Simulation summary

PBE+rVV10L gives HfTiNb2O8 [Cm, monoclinic] (remark: doubtful: it includes the strain energy of another functional's geometry) a heat of formation of -2.97 eV per atom.
PBE predicts that Zn4SnGe3O12 [Cm, monoclinic] has a heat of formation of -1.49 eV per atom.
revPBE predicts that Sr4Al3GaSi4H4 [P3m1, trigonal] (remark: doubtful: it includes the strain energy of another functional's geometry) has a heat of formation of -0.38 eV per atom.
PBEsol predicts that MoP [P-6m2] (remark: doubtful: it includes the strain energy of another functional's geometry) has a heat of formation of -0.75 eV per atom.
r2SCAN gives PdSe [P63/mmc, hexagonal] a heat of formation of -0.30 eV per atom.
r2SCAN gives Ti2WVO8 [Cm, monoclinic] (remark: doubtful: it includes the strain energy of another functional's geometry) a heat of formation of -2.82 eV per atom.
r2SCAN gives Janus PtSSe [P3m1, trigonal] (remark: doubtful: it includes the strain energy of another functional's geometry) a heat of formation of -0.42 eV per atom.
PBEsol gives Ba2SrTi3O9 [P-3m1] (remark: doubtful: it includes the strain energy of another functional's geometry) a heat of formation of -3.25 eV per atom.
rVV10 gives Al3BN4 [P-6m2, hexagonal] a heat of formation of -0.72 eV per atom.
PBE predicts that Hf2TiN3 [P-3m1, trigonal] has a heat of formation of -1.73 eV per atom.
MACE-MPA-0 (machine-learned potential) gives PtPdSi [I-4m2] (remark: doubtful) a heat of formation of -0.70 eV per atom.
SevenNet-0 (machine-learned potential) predicts that Mn3Co3Si2 [R-3m, rhombohedral] has a heat of formation of -0.35 eV per atom.
LDA gives BaCuNiAs2 [I-4m2] (remark: doubtful: it includes the strain energy of another functional's geometry) a heat of formation of -0.58 eV per atom.
PBEsol predicts that Y4As2Se3 [P-6m2, hexagonal] has a heat of formation of -1.44 eV per atom.
LDA gives Ga6AlInO12 [P1, triclinic] a heat of formation of -2.26 eV per atom.
PBE predicts that Si3GeO8 [C2, monoclinic] has a heat of formation of -2.49 eV per atom.